Simulation summary

With r2SCAN ΔSCF on r2SCAN+rVV10 geometries, we obtain for a surface Si atom (bonded to 3 Ge, and to W of the adsorbate; 0.1 Å below the adsorbate-free surface's top heavy atom) beside the adsorbed product of the step Si-H* + WF6 → Si-WF5* + HF on dimerized (100) surface of Si0.5Ge0.5 with (2×1) periodicity and one hydrogen atom adsorbed on each dimer atom (coverage 0.82 per nm²) (remark: its lab check passed, but had no case like this; one random arrangement of the alloy; the product may have lower forms) an initial-state part of the Si 2p3/2 shift (relative to the substrate's own line) of 0.07 eV.